Computed values

OH⁻ attack on a Ga(OH)2(H2O)-PH2 cluster representing GaP with Ga–P bond rupture in aqueous medium, 6 further explicit waters, etchant at 1 mol/L, an alternative to the lowest path found, hydrolysis
functional: r²SCAN-D4/SMD//B3LYP-D4
remark: this method missed its lab check; the metal has fewer neighbors than in many solids, so may react far more easily than its film; the metal may hold too few waters; ωB97M-V's barriers on metals are below measured ones
ΔG‡(25 °C, largest rise from reactants or any earlier minimum): 90.5 kJ/mol

AlN(0001) surface terminated by NH2 on three quarters of the top Al and by NH3 on the remaining quarter, reaction N-H* + Ru(EtCp)(NC4H4) → N-Ru(NC4H4)* + EtCpH (Ru(EtCp)(NC4H4) = (ethylcyclopentadienyl)(pyrrolyl)ruthenium), surface cell area 1.00 nm², p = 10 Pa
functional: transition-state theory on r²SCAN+rVV10
remark: this method missed its lab check on sticking probabilities; a higher saddle may lie on the way; a lower path may exist; crowded by its periodic images; the polar slab has an unscreened field; with estimated vibrations
log10 of the pre-exponential factor for the reaction from the adsorbed state in s⁻¹ at 250 °C: 13.6
log10 k_fwd (k_fwd in s⁻¹, adsorbed reactant) at 250 °C: -10.7

WH2F3 → WHF3 + H (gas phase)
functional: ωB97M-V//ωB97X-D3(BJ)
remark: not checked against measurements
bond cleavage energy at 0 K: 2.11 eV

H⁺ fragment ion production via e⁻ + As(O)H2 → As(O)H + H⁺ + 2e⁻ in the gas phase
functional: CCSD(T)//ωB97X-D3(BJ)
remark: not checked against measurements
0 K thermochemical limit for the reaction: 15.13 eV

C-type Y2O3, vacancy–aluminum complex (V_Y–Al_Y), at the lowest point of the migration energy curve
functional: HSE06 hybrid DFT
remark: a rival form or path lies close; not checked against measurements
relaxation volume ΔV_rel of the -3 charge state, Fermi energy at the valence band edge: 5.3 Å³
relaxation volume for q = -3, EF at the CBM: -8.6 Å³

wurtzite Al0.67Sc0.33N with Ti on 6.25% of the cation sites and compensating vacancies on 2.08% of the cation sites, stress-free, one quasi-random Al28Sc16Ti3N48 cell, uniform polarization reversal through the layered hexagonal structure
functional: GGA-PBEsol
remark: not checked against measurements
energy barrier for polarization reversal: 19.5 meV per formula unit
energy of the switched state referenced to the as-built state, dopants staying on the same sites: 9.9 meV per formula unit
spontaneous polarization Ps (half the switched charge along c): 81.8 μC cm⁻²

single F atom inserted into amorphous Ti42Si8N50, single structural model, most stable position, neighboring titanium atoms at 2.08, 2.30, 2.31 and 2.52 Å, no zero-point correction
functional: RPBE on rescaled r²SCAN geometries
remark: not checked against measurements; a learned potential made the glass
ΔE_sol per atom from F2(g) at the lowest-energy site: -4.05 eV

Pca2₁ Hf0.5Zr0.5O2 with 6.25% La on cation sites, compensated by vacancies on 1.56% of O sites, on a (111) polar-phase template at -2% epitaxial strain, in its own energetically favored orientation, one Hf15Zr15La2O63 quasirandom configuration
functional: GGA-PBEsol
remark: not checked against measurements
short lattice constant of the pseudocubic cell: 5.038 Å
second-longest pseudocubic lattice parameter: 5.091 Å
longest pseudocubic axis: 5.225 Å

substitutional Al on the Ir site at the 52.2° Σ75 (3 -4 0)/(2 -11 10) asymmetric grain boundary in CsCl-type IrAl, 1.49 antisites per square nanometer, most stable of the structures examined
functional: RPBE
remark: not checked against measurements
average segregation energy per antisite atom relative to a substitutional site in bulk IrAl (negative if bound): -2.37 eV

the reaction CH3C(CH)OH* → CH3C(C)OH* + H* on Rh(211)
functional: RPBE//rev-vdW-DF2
remark: not checked against measurements
reaction energy at infinite separation of the adsorbed species: 0.03 eV

bare Ta(110) substrate, ordered monolayer of the carboxylic acid C5H10O2 (R-COOH → RCOO* + ½ H2, R = butyl), surface density 5.21 molecules per nm², 2 in each cell
functional: rev-vdW-DF2
remark: this kind of calculation missed its lab check; such changes were mostly too negative; a carboxylate has bent over, and binds through its carbon too
coating-induced work function change: -2.21 eV

gaseous RhCp(CO)(OH2)⁻, doublet, in loosely held pieces, anion of: aqua(carbonyl)(cyclopentadienyl)rhodium
functional: ωB97X-D3(BJ)
E_ZPE: 3.095 eV